Simulation summary

crystal, space group, method, electronic DOS at the Fermi energy [per eV per atom]
RhRu5Ta4, C2/m, r2SCAN meta-GGA, 0.44